{"formula": "IGZO", "sg": "R3m", "case": "W-for-In substitution, substituted fraction x = 1/4", "xc": "r2SCAN+rVV10", "M_tot per cell [μ_B]": 2.902, "highest spin moment of any atom [μ_B]": 1.636}